Computed values

crystal  symmetry  case  functional  remark  result  observed
TiCoNi2Al2  Amm2  -  r2SCAN  -  heat of formation -0.44 eV atom⁻¹  -
LuTiN2  P4/mmm  Ge substituting for N (next to 2 Lu and 4 Ti), 1 in 16  PBEsol  -  length of lattice vector a 3.199 Å; c 4.528 Å; mean dopant–neighbour distance over the 6 closest atoms 2.434 Å; change in average atomic volume 4.209 %  -
Cs6OCl4  R-3c  substitutional sulfur impurity at the chlorine site (8-fold site), 1-in-16 replacement  MACE-MPA-0 (machine-learned potential)  -  energy of substitution 1.95 eV  -
IrAl3(111)  Pm-3m  t_film = 13.3 Å  r2SCAN  doubtful: the k-mesh, or the interpolation on it, may be too coarse  DOS near EF (about ±0.2 eV) 0.273 states/eV per atom  -
Pt2STe2Se  P3m1  substitutional phosphorus impurity at the sulfur site, 1-in-4 replacement  PBE+D3(BJ)  -  energy of substitution 0.31 eV  -
molybdenum(001)  -  t_film = 7.8 Å  PBE  -  electron work function 3.96 eV  work function = 4.4 eV (single crystal, (001) face)
chalcopyrite magnesium silicon arsenide  I-42d  -  SevenNet-l3i5 (machine-learned potential)  -  volume per atom 24.1 A^3/atom  -
BaLa2ZrO6  P21/c  -  PBEsol  -  heat of formation -3.25 eV atom⁻¹  -
ordered Si0.5Sn0.5  P3m1  substitutional gallium impurity at the silicon site (next to 1 Si and 3 Sn), 1-in-12 replacement  WC  doubtful: it includes the strain energy of another functional's geometry  energy of substitution -0.12 eV  -
CoNiAs2  Pnnm  (001) surface, 12.7 Å film  PBEsol  -  DOS near EF (about ±0.2 eV) 0.633 states/eV per atom  -
MoSSe  -  substitutional chlorine impurity at the selenium site in a sheet, 8.33% Cl-doped  LDA  doubtful  electron work function 4.07 eV  -
ordered In0.75Ga0.25P  Amm2  substitutional selenium impurity at the phosphorus site (next to 2 Ga and 2 In), 12.5% Se-doped  r2SCAN  -  length of lattice vector a 4.189 Å; lattice parameter b 8.214 Å; c 11.68 Å; mean dopant–neighbour distance over the 4 closest atoms 2.662 Å; change in average atomic volume 3.245 %  -